Simulation summary

According to RPBE, Al at the Σ5 [001] symmetric tilt grain boundary with (210) boundary plane in fcc Cu (1.17 at/nm² of solute) (remark: the same calculation in r2SCAN missed its lab check) has a segregation energy from its most stable site in bulk Cu (negative if bound) (most stable site) of -0.09 eV.